Calculated properties

formula	system	functional	remark	result
H-adsorbed wurtzite ZnO(10-10) (11.9 atoms/nm², initially bare)	surface unit cell of 1.34 nm²	r2SCAN+rVV10	a rebuilt layer, which a real surface needn't reach	mean Bader charge per added hydrogen atom bonded to 2 Zn -0.44 e; mean H-Zn bond distance for added H coordinated to 2 Zn 1.708 Å
initially bare bixbyite Y2O3(111), after adsorbing 6.2 HBr per nm²	1.94 nm² cell	r2SCAN+rVV10	a rebuilt layer, which a real surface needn't reach	mean Bader charge per added hydrogen atom bonded to 1 O 0.60 e; mean H-O bond distance for added H coordinated to 1 O 0.972 Å
hexagonal La2O3(0001) + 3.3 HCl/nm² (adsorbed on the bare surface)	surface unit cell of 1.20 nm²	r2SCAN+rVV10	a rebuilt layer, which a real surface needn't reach	mean Bader charge per added hydrogen atom bonded to 1 O 0.57 e; mean H-O bond distance for added H coordinated to 1 O 0.963 Å
(000-1) face of 4H-SiC with one H on each top C atom, after adsorbing 2.0 O atoms per nm²	surface unit cell of 0.98 nm²	r2SCAN+rVV10	a rebuilt layer, which a real surface needn't reach; on the hexagonally stacked one of this polytype's two terraces	Bader charge averaged over added O bonded to 1 C and 1 Si -1.32 e; mean O–Si distance for added O bonded to 1 C and 1 Si 1.783 Å; mean O-C bond length for added O bonded to 1 C and 1 Si 1.414 Å